First-principles data

Crystal  Space group  System  Theory  Remark  Result
ordered In$_{0.75}$Al$_{0.25}$As  P-43m  substitutional vanadium impurity at the In site, ordered phase of the alloy  r²SCAN+rVV10 with HSE06 band edges  spin-orbit coupling matters here, and is left out; less sure for a partly filled d or f shell; a charge may not be stable; this method missed its lab check  (+/0) thermodynamic transition level above the valence band edge 0.05 eV; donor ionization energy (+/0) 0.99 eV
hexagonal lanthanum sesquioxide  -  substitutional Ba impurity at the La site  HSE06  r2SCAN misplaces the host's 4f levels; the host's gap may be too narrow; not checked against measurements  (+/−) thermodynamic transition level above the valence band edge 1.09 eV; (+/−) thermodynamic transition level below the conduction band edge 4.14 eV